Calculated properties

| Formula | Case | Method | Remark | Result |
|---|---|---|---|---|
| amorphous In-Ga-Zn-O (In:Ga:Zn = 1:4:1) | O atom (of a hydroxyl; neighbours Zn at 1.90 Å (which has 4 O), Zn at 1.95 Å (4 O), Ga at 2.26 Å (5 O); H at 1.005 Å; 1.01 Å from the defect) at interstitial H (charge +1; as a hydroxyl; nearest metals Ga at 2.3 Å, Zn at 2.4 Å, Zn at 2.4 Å, Ga at 2.7 Å and Ga at 3.0 Å) | LAK on r2SCAN geometries | such values missed their lab check; a learned potential made the glass | ¹⁷O quadrupole coupling C_Q (eQV_zz/h) -4.37 MHz; quadrupole asymmetry parameter η 0.44 |
| amorphous In-Ga-Zn-O (In:Ga:Zn = 4:1:1) | O atom (bonded to 2 In and 1 Ga at 1.79 to 2.20 Å), non-defective cell, melt-quench realization 7 | r²SCAN | such values missed their lab check; a learned potential made the glass | ¹⁷O quadrupole coupling C_Q (eQV_zz/h) 3.83 MHz; quadrupole asymmetry parameter η 0.39 |
| amorphous In-Ga-Zn oxide (In:Ga:Zn = 2:3:1) | O atom (bonded to 2 Ga and 1 Zn at 1.82 to 1.94 Å), defect-free, quenched sample 3 | r²SCAN | such values missed their lab check; a learned potential made the glass; the sign means little, as η is near 1 | ¹⁷O quadrupole coupling C_Q (eQV_zz/h) -4.42 MHz; quadrupole asymmetry parameter η 0.99 |
| amorphous In2O3 | O atom (bonded to 4 In; 3.82 Å from the defect) at interstitial H (charge -1; as a hydroxyl; nearest metals In at 2.6 Å, In at 2.7 Å, In at 2.7 Å, In at 2.7 Å and In at 2.9 Å) | r²SCAN | such values missed their lab check; a learned potential made the glass; it may ionize in a larger cell; metals trap two of the electrons, and in HSE06 such forms are almost never as stable as charge +1 | ¹⁷O quadrupole coupling C_Q (eQV_zz/h) -1.00 MHz; quadrupole asymmetry parameter η 0.40 |
| amorphous Ga-Zn oxide (Ga:Zn = 1:1) | O atom (bonded to 2 Ga and 1 Zn at 1.81 to 2.09 Å), defect-free, quenched sample 4 | HSE06 on r2SCAN geometries | such values missed their lab check; a learned potential made the glass; the sign means little, as η is near 1 | ¹⁷O quadrupole coupling C_Q (eQV_zz/h) -4.61 MHz |
| amorphous Ga-Zn oxide (Ga:Zn = 5:1) | O atom (bonded to 3 Ga; to 4 Ga without the defect; 1.37 Å from the defect) at an O vacancy with one H 3.9 Å away (charge +1; as H on metal; the missing O was bonded to 3 Ga; the metals nearest to the vacant site are Ga at 1.8 Å, Ga at 2.1 Å, Ga at 2.4 Å, Ga at 2.9 Å and Ga at 3.2 Å) | r²SCAN | such values missed their lab check; a learned potential made the glass | ¹⁷O quadrupole coupling C_Q (eQV_zz/h) 5.27 MHz; quadrupole asymmetry parameter η 0.57 |
| amorphous In-Ga-Zn-O (In:Ga:Zn = 2:1:3) | O atom (bonded to 2 In, 1 Ga and 1 Zn at 1.88 to 2.37 Å), non-defective cell, melt-quench realization 3 | HSE06 on r2SCAN geometries | such values missed their lab check; a learned potential made the glass | ¹⁷O quadrupole coupling C_Q (eQV_zz/h) 1.48 MHz |
| Ga-Zn-O in the amorphous phase (Ga:Zn at. ratio 2:1) | O atom (bonded to 1 Ga and 2 Zn at 1.81 to 1.95 Å), non-defective cell, melt-quench realization 5 | HSE06 on r2SCAN geometries | such values missed their lab check; a learned potential made the glass | ¹⁷O quadrupole coupling C_Q (eQV_zz/h) 4.67 MHz |
| amorphous Ga-Zn oxide (Ga:Zn = 1:5) | O atom (bonded to 4 Zn at 1.92 to 2.12 Å), defect-free, quenched sample 5 | r²SCAN | such values missed their lab check; a learned potential made the glass | ¹⁷O quadrupole coupling C_Q (eQV_zz/h) -1.82 MHz; quadrupole asymmetry parameter η 0.56 |
| amorphous In-Ga-Zn-O (In:Ga:Zn = 1:1:4) | O atom (bonded to 2 In and 2 Zn; 3.34 Å from the defect) at an O vacancy holding one H (charge +1; as H on metal; the missing O was bonded to 1 In and 3 Zn; nearest metals Zn at 1.8 Å, Zn at 1.8 Å, Zn at 2.0 Å, In at 2.4 Å and Ga at 3.6 Å) | LAK on r2SCAN geometries | such values missed their lab check; a learned potential made the glass | ¹⁷O quadrupole coupling C_Q (eQV_zz/h) -1.61 MHz |
| In-Ga-O in the amorphous phase (In:Ga at. ratio 1:1) | O atom (bonded to 3 In and 1 Ga; 2.18 Å from the defect) at an O vacancy (charge +2; the missing O was bonded to 3 In and 1 Ga; nearest metals In at 2.0 Å, In at 2.1 Å, Ga at 2.3 Å, In at 2.5 Å and Ga at 3.3 Å) | r²SCAN | such values missed their lab check; a learned potential made the glass | ¹⁷O quadrupole coupling C_Q (eQV_zz/h) 2.89 MHz; quadrupole asymmetry parameter η 0.65 |
| non-crystalline InGaZnO4 formed by cooling at 3 kelvin per picosecond | O atom (bonded to 1 In, 1 Ga and 1 Zn; 3.91 Å from the defect) at an O vacancy holding one H (charge -1; as H on metal; the missing O was bonded to 2 Ga and 2 Zn; nearest metals Ga at 1.6 Å, Zn at 1.7 Å, Zn at 2.0 Å, Ga at 2.5 Å and Zn at 3.4 Å) | HSE06 on r2SCAN geometries | such values missed their lab check; a learned potential made the glass; it may ionize in a larger cell; metals trap two of the electrons, and in HSE06 such forms are almost never as stable as charge +1 | ¹⁷O quadrupole coupling C_Q (eQV_zz/h) 5.11 MHz |
| Ga-Zn-O in the amorphous phase (Ga:Zn at. ratio 1:2) | O atom (bonded to 1 Ga and 3 Zn; 2.71 Å from the defect) at an O vacancy holding one H (charge -1; as H on metal; the missing O was bonded to 1 Ga and 3 Zn; nearest metals Zn at 1.8 Å, Zn at 1.9 Å, Zn at 1.9 Å, Ga at 2.3 Å and Zn at 3.2 Å) | HSE06 on r2SCAN geometries | such values missed their lab check; a learned potential made the glass; metals trap two of the electrons, and in HSE06 such forms are almost never as stable as charge +1 | ¹⁷O quadrupole coupling C_Q (eQV_zz/h) -2.54 MHz |
| In-Ga-O in the amorphous phase (In:Ga at. ratio 2:1) | O atom (bonded to 1 In and 2 Ga at 1.87 to 2.17 Å), non-defective cell, melt-quench realization 5 | r²SCAN | such values missed their lab check; a learned potential made the glass | ¹⁷O quadrupole coupling C_Q (eQV_zz/h) 5.18 MHz; quadrupole asymmetry parameter η 0.49 |
| amorphous In-Zn oxide (In:Zn = 1:3) | O atom (bonded to 4 Zn; 3.06 Å from the defect) at interstitial H (charge -1; as H on metal; nearest metals Zn at 1.6 Å, In at 1.9 Å, Zn at 2.4 Å, Zn at 3.1 Å and Zn at 3.4 Å) | LAK on r2SCAN geometries | such values missed their lab check; a learned potential made the glass; usually not the lowest form at this charge | ¹⁷O quadrupole coupling C_Q (eQV_zz/h) 1.30 MHz |
| In-Zn-O in the amorphous phase (In:Zn at. ratio 1:2) | O atom (bonded to 1 In and 4 Zn; to 1 In and 3 Zn without the defect; 3.80 Å from the defect) at an O vacancy (charge +2; the missing O was bonded to 2 In and 2 Zn; nearest metals In at 2.4 Å, Zn at 2.5 Å, Zn at 2.7 Å, In at 2.8 Å and Zn at 2.9 Å) | HSE06 on r2SCAN geometries | such values missed their lab check; a learned potential made the glass; includes a lasting rearrangement of the glass | ¹⁷O quadrupole coupling C_Q (eQV_zz/h) -2.29 MHz |
| In-Ga-O in the amorphous phase (In:Ga at. ratio 1:2) | O atom (bonded to 1 In and 3 Ga; 2.75 Å from the defect) at an O vacancy (charge 0; the missing O was bonded to 3 In and 1 Ga; nearest metals In at 1.7 Å, Ga at 2.1 Å, In at 2.3 Å, In at 2.4 Å and Ga at 3.0 Å) | HSE06 on r2SCAN geometries | such values missed their lab check; a learned potential made the glass | ¹⁷O quadrupole coupling C_Q (eQV_zz/h) -1.64 MHz |
| In-Ga-O in the amorphous phase (In:Ga at. ratio 1:5) | O atom (bonded to 3 Ga; 3.06 Å from the defect) at an O vacancy (charge +2; the missing O was bonded to 1 In and 2 Ga; nearest metals Ga at 1.9 Å, In at 2.2 Å, Ga at 2.3 Å, Ga at 3.2 Å and Ga at 3.3 Å) | HSE06 on r2SCAN geometries | such values missed their lab check; a learned potential made the glass | ¹⁷O quadrupole coupling C_Q (eQV_zz/h) 5.67 MHz |
| In-Zn-O in the amorphous phase (In:Zn at. ratio 2:1) | O atom (bonded to 1 In and 2 Zn; to 3 In and 1 Zn without the defect; 3.70 Å from the defect) at an O vacancy (charge +2; the missing O was bonded to 1 In and 3 Zn; nearest metals Zn at 1.9 Å, Zn at 2.3 Å, Zn at 2.4 Å, In at 2.5 Å and In at 3.3 Å) | LAK on r2SCAN geometries | such values missed their lab check; a learned potential made the glass | ¹⁷O quadrupole coupling C_Q (eQV_zz/h) 4.38 MHz |
| In-Ga-O in the amorphous phase (In:Ga at. ratio 3:1) | O atom (bonded to 3 In and 1 Ga; 2.90 Å from the defect) at an O vacancy holding two H (charge 0; as two H on metals; the missing O was bonded to 4 In; nearest metals In at 2.2 Å, In at 2.2 Å, In at 2.2 Å, In at 2.4 Å and In at 3.7 Å) | HSE06 on r2SCAN geometries | such values missed their lab check; a learned potential made the glass | ¹⁷O quadrupole coupling C_Q (eQV_zz/h) -1.81 MHz |
| amorphous In-Ga-Zn-O (In:Ga:Zn = 1:1:2) | O atom (bonded to 1 In, 2 Ga and 1 Zn; 3.09 Å from the defect) at interstitial H (charge -1; as H on metal; nearest metals Ga at 1.7 Å, Zn at 2.2 Å, In at 2.2 Å, Zn at 2.8 Å and In at 3.1 Å) | HSE06 on r2SCAN geometries | such values missed their lab check; a learned potential made the glass; usually not the lowest form at this charge | ¹⁷O quadrupole coupling C_Q (eQV_zz/h) 1.32 MHz |
| amorphous Ga2O3 | O atom (bonded to 3 Ga; 2.61 Å from the defect) at an O vacancy holding one H (charge -1; as H on metal; the missing O was bonded to 3 Ga; nearest metals Ga at 1.7 Å, Ga at 1.7 Å, Ga at 2.0 Å, Ga at 3.3 Å and Ga at 3.3 Å) | HSE06 on r2SCAN geometries | such values missed their lab check; a learned potential made the glass; metals trap two of the electrons | ¹⁷O quadrupole coupling C_Q (eQV_zz/h) -4.99 MHz |
| amorphous In-Ga-Zn-O (In:Ga:Zn = 3:2:1) | O atom (bonded to 1 In and 2 Ga at 1.90 to 2.07 Å), non-defective cell, melt-quench realization 3 | HSE06 on r2SCAN geometries | such values missed their lab check; a learned potential made the glass | ¹⁷O quadrupole coupling C_Q (eQV_zz/h) 4.39 MHz |
| amorphous In-Ga-Zn oxide (In:Ga:Zn = 4:2:3) | O atom (bonded to 2 In and 2 Ga; 2.76 Å from the defect) at an O vacancy with one H 2.8 Å away (charge -1; as H on metal; the missing O was bonded to 3 In; the metals nearest to the vacant site are In at 1.9 Å, In at 2.0 Å, In at 2.5 Å, In at 3.1 Å and In at 3.2 Å) | HSE06 on r2SCAN geometries | such values missed their lab check; a learned potential made the glass; metals trap two of the electrons, and in HSE06 such forms are almost never as stable as charge +1 | ¹⁷O quadrupole coupling C_Q (eQV_zz/h) -2.46 MHz |